Computed values

[PBEsol] tetragonal BaWFeP2 (barium tungsten iron phosphide) [I-4m2, #119], (100) surface, 3.8 Å film: density of states within about 0.2 eV of the Fermi level = 0.622 states/eV per atom, spin polarisation near the Fermi level = -1.42 %, largest spin moment on one atom = 1.953 μB
[HSE06] rhombohedral HgZn3Te4 (mercury zinc telluride) [R3m, #160], bromine substitutional on tellurium (site 4 of 4), 1 in 16: substitution energy = 1.09 eV
[PBEsol+SOC] L12 VCo3: density of states within about 0.2 eV of the Fermi level = 0.878 states/eV per atom
[HSE06] monoclinic AsOF [Cc, #9], nickel substitutional on arsenic, 1 in 12: computed widest gap near the Fermi level = 2.256 eV, computed gap between filled and empty levels = 2.220 eV, net spin moment of the cell = 3 μB, largest spin moment on one atom = 2.089 μB
[N12] hexagonal Hf3Co2Au3 intermetallic [P-62m, #189], (10-10) surface, 18.0 Å film: work function = 3.65 eV
[optB86b-vdW] tetragonal CaZn4Al2 intermetallic [I4/mmm, #139], (101) surface, 12.3 Å film (remark: doubtful): density of states within about 0.2 eV of the Fermi level = 0.453 states/eV per atom
[r²SCAN] triclinic MnIr2Ni6 intermetallic [P-1, #2] (remark: not the ground state): density of states within about 0.2 eV of the Fermi level = 0.984 states/eV per atom, spin polarisation near the Fermi level = -40.53 %, largest spin moment on one atom = 3.534 μB
[HSE06] rhombohedral Sc7NiBr12 (scandium nickel bromide) [R-3, #148] (remark: doubtful): computed widest gap near the Fermi level = 1.106 eV
[PBEsol] monoclinic MnGa2S2Se2 [C2, #5], zinc substitutional on gallium (site 1 of 2), 1 in 10: net spin moment of the cell = 24 μB, largest spin moment on one atom = 4.074 μB
[r²SCAN] orthorhombic Pb3O4 (lead oxide) [Pbam, #55], phosphorus substitutional on oxygen (3-fold site), 1 in 16 (remark: doubtful: the moment doesn't fit the electron count, so bands are partly filled on this k-mesh): net spin moment of the cell = 0.875 μB, largest spin moment on one atom = 0.294 μB
[HSE12] orthorhombic Hg3Zn2Te5 (mercury zinc telluride) [Imm2, #44], (100) surface, 6.7 Å film: ionization energy = 5.64 eV
[r²SCAN+SOC] tetragonal ScZrS (scandium zirconium sulfide) [P4/nmm, #129], molybdenum substitutional on scandium, 1 in 8: substitution energy = 3.16 eV
[HSE06+D3(BJ)] CaSb2F12 [C2], neutral F vacancy (site 1 of 6), 45-atom cell, from the pure elements (remark: doubtful: it includes the strain energy of another functional's geometry): formation energy = 4.78 eV
[r²SCAN] rhombohedral CdInPSe [R3m, #160]: volume = 27.1 Å³ per atom
[EV93] orthorhombic Ba2ZnBi2 intermetallic [Cmc2_1, #36], (100) surface, 7.3 Å film: computed smallest direct gap = 0.630 eV
[LDA] monoclinic HfCrS2Te2 [P2/m, #10], freestanding sheet, 1 layer (remark: doubtful: it includes the strain energy of another functional's geometry): formation energy = -0.67 eV per atom